Calculated properties

interstitial P in amorphous Ti$_{35}$Al$_{15}$N$_{50}$, seeded in the largest open-volume sites and relaxed, site-averaged by PBEsol on r²SCAN geometries (remark: not checked against measurements; a learned potential made the glass) => dissolution energy relative to bulk P -0.06 eV
NbSi2 (space group P6222), Bi on Nb's site, rich limits set by the pure elements or spontaneous vacancies, ignoring other compounds by RPBE on r²SCAN geometries (remark: not checked against measurements) => dissolution energy of Bi from bulk Bi (Nb-rich) 6.19 eV, dissolution energy of Bi from bulk Bi (Si-rich) 4.61 eV